Ru2TaO6 in P42/mnm, no. 136 by r2SCAN => site magnetic moment (max.) 0.85 μB, saturation magnetisation μ_0M_s 0.00 T, magnitude of the spin polarization at the Fermi level 0.00 %, E(lowest non-FM order) − E(FM) -60 meV per magnetic atom
GdCuO3 in R-3c, no. 167 by HSE06 => site magnetic moment (max.) 6.87 μB, saturation magnetisation μ_0M_s 0.00 T
CaCo3V4O12 in P1 by r2SCAN+U (remark: the magnetic order is undecided) => site magnetic moment (max.) 2.55 μB, saturation magnetisation μ_0M_s 0.00 T, E(lowest non-FM order) − E(FM) -2 meV per magnetic atom
Ta3WCo8BeGa3 in Pm-3m, no. 221 by r2SCAN => site magnetic moment (max.) 1.15 μB, saturation magnetisation μ_0M_s 0.46 T, magnitude of the spin polarization at the Fermi level 100 %, E(lowest non-FM order) − E(FM) 127 meV per magnetic atom
BaTcO3 in Pm-3m by r2SCAN => site magnetic moment (max.) 1.50 μB, saturation magnetisation μ_0M_s 0.00 T, E(lowest non-FM order) − E(FM) -413 meV per magnetic atom
Ti15Mo5N19 in P4/m by r2SCAN => site magnetic moment (max.) 0.59 μB, saturation magnetisation μ_0M_s 0.00 T, magnitude of the spin polarization at the Fermi level 0.00 %, E(lowest non-FM order) − E(FM) -26 meV per magnetic atom
CuTiS2 in R3m, no. 160 by r2SCAN (remark: the magnetic order is undecided) => site magnetic moment (max.) 0.18 μB, saturation magnetisation μ_0M_s 0.04 T, E(lowest non-FM order) − E(FM) 0.0 meV per magnetic atom
Os2FeSb in Fm-3m by r2SCAN => site magnetic moment (max.) 3.39 μB, saturation magnetisation μ_0M_s 0.86 T, magnitude of the spin polarization at the Fermi level 64 %, E(lowest non-FM order) − E(FM) 32 meV per magnetic atom